{"compound": "hydroxylated α-cristobalite SiO₂(101) (single silanols, 4.9 OH/nm²)", "system": "band of the bend of OH bonded to Si (mixed with the Si-O stretch of OH bonded to Si; one mode per cell) at the reacting site before the step O-MoCl4* + SiH4 → O-MoHCl3* + SiH3Cl (earlier: MoCl5 binds at O-H and loses Cl as HCl), cell covering 1.6 square nanometres", "method": "r2SCAN+rVV10", "remark": "such values missed their lab check in r2SCAN+rVV10", "harmonic vibrational frequency [cm^-1]": 897}